In interstitial in a-In2O3, EF = Eg/2 above the VBM by r²SCAN+rVV10 on r²SCAN geometries (remark: not checked against measurements; a learned potential made the glass) → ground-state charge state 3 e
hexagonal aluminum nitride (No. 186), Sn substituting for Al at a c-type threading screw dislocation (TSD), screw dislocation, b = [0001], line parallel to b, lowest-energy core configuration found, 1 defect per 10.0 Å of dislocation length by HSE06 on r²SCAN geometries (remark: not checked against measurements) → equilibrium charge state q at the dislocation core for EF = E_VBM + Eg/2 1 e, most stable charge state in the bulk with the Fermi level at mid-gap 1 e, charge transition level ε(+1/-1) at the dislocation core, relative to the bulk VBM 2.95 eV, charge transition level ε(-1/-2) at the dislocation core, relative to the bulk VBM 3.89 eV, charge transition level ε(+1/-1) in the bulk, relative to the VBM 4.50 eV